Calculated properties

Compound  Case  Theory  Remark  Result
bare Si(100), with buckled dimers (p(2×2))  one impact of a neutral 25 eV Ar atom, incident along the normal, on a line that passes 1.31 Å from Si 0.7 Å below the top and 0.90 Å from Si 1.4 Å below the top, slab at 0 K, depths below the host's highest atom, negative above it  r2SCAN molecular dynamics  one trajectory, not a mean  gain in potential energy (at 393 fs) 10.42 eV
initially bare W(110), then modified (added Cl: 4.7 per nm²)  recoil ejection of WCl from the surface, kick along the outward normal to the group WCl as a whole with ligands that it shared with its neighbours, which has 10 W-W, 1 W-Cl and 2 Cl-W bonds to the surface and whose W lies 1.83 Å below the highest atom, 0.85 nm² cell at 0 K, one trajectory after a recoil of 13.84 eV  r2SCAN molecular dynamics  -  gain in potential energy (at 15.72 fs) 1.59 eV; gain in potential energy (at 32.84 fs) 3.67 eV; gain in potential energy (at 52 fs) 4.93 eV; gain in potential energy (at 69.56 fs) 6.60 eV; gain in potential energy (at 95.32 fs) 8.07 eV; gain in potential energy (at 124.28 fs) 9.40 eV
H-terminated Si$_{0.5}$Ge$_{0.5}$(100)-(2×1) (one H per dimer atom) after addition of 1.6 HF per nm²  recoil ejection of SiF2 from the surface, kick along the outward normal to the group SiF2 as a whole, which has 1 Si-Si and 1 Si-Ge bonds to the surface and whose Si lies 1.45 Å below the highest atom, 1.22 nm² cell at 0 K, one trajectory after a recoil of 4.909 eV  r2SCAN molecular dynamics  -  gain in potential energy (at 14.8 fs) 0.83 eV; gain in potential energy (at 29.8 fs) 2.00 eV; gain in potential energy (at 52.3 fs) 3.35 eV; gain in potential energy (at 107.8 fs) 4.34 eV; gain in potential energy (at 236.8 fs) 3.91 eV; gain in potential energy (at 341.8 fs) 3.75 eV
Cu(100), with half a layer of Cl in fourfold hollows (c(2×2))  recoil ejection of Cl from the surface, outermost Cl atom with 4 Cl-Cu bonds to the surface, 3.755 eV recoil along the outward surface normal, 1.01 nm² cell, 0 K, single trajectory  r2SCAN molecular dynamics  the fragment may still share charge with the slab where its flight was stopped  gain in potential energy (at 13.28 fs) 0.60 eV; gain in potential energy (at 24.74 fs) 1.30 eV; gain in potential energy (at 40.91 fs) 1.99 eV; gain in potential energy (at 60.56 fs) 2.48 eV; gain in potential energy (at 79.95 fs) 2.74 eV; gain in potential energy (at 106.24 fs) 2.89 eV
adsorbate-free monoclinic HfO$_2$($\bar{1}$11)  one impact of a neutral 50 eV Ar atom, incidence ⊥ surface, O 0.83 Å off the incident axis at depth 1.0 Å, Hf 1.46 Å off it at depth 1.5 Å, slab T = 0 K, depth from the top host atom (+ below, − above)  r2SCAN molecular dynamics  one trajectory, not a mean  gain in potential energy (at 380.4 fs) 18.47 eV; gain in potential energy (at 420.8 fs) 17.02 eV
structurally rearranged amorphous Si$_3$N$_4$ surface bearing NH$_2$ and NH groups  one impact of a neutral 25 eV Ar atom, incidence ⊥ surface, N 1.12 Å off the incident axis at depth 4.2 Å, Si 0.41 Å off it at depth 5.2 Å, slab T = 0 K, depth from the top host atom (+ below, − above)  r2SCAN molecular dynamics  the total energy wasn't well conserved; one trajectory, not a mean; a learned potential made the glass  gain in potential energy (at 274.4 fs) 5.64 eV
bare Pt(111)  one impact of a neutral 4 eV Xe atom, incident at 45° from the normal, on a line that passes 1.72 Å from Pt at the top and 1.99 Å from Pt at the top, slab at 0 K, depths below the host's highest atom, negative above it  r2SCAN molecular dynamics  one trajectory, not a mean  gain in potential energy (at 172.7 fs) 1.05 eV; gain in potential energy (at 244.7 fs) 0.76 eV; gain in potential energy (at 304.7 fs) 0.57 eV; gain in potential energy (at 364.7 fs) 0.43 eV; gain in potential energy (at 424.7 fs) 0.53 eV; gain in potential energy (at 466.7 fs) 0.59 eV
C(0001) (graphite)  one impact of a neutral 30 eV Ar atom, incident at 90° to the surface plane, undeflected path 0.70 Å from one C and 0.72 Å from a second, both in the topmost layer, target temperature 0 K, depth increasing inward from the highest host atom  r2SCAN molecular dynamics  one trajectory, not a mean  gain in potential energy (at 239.3 fs) 10.64 eV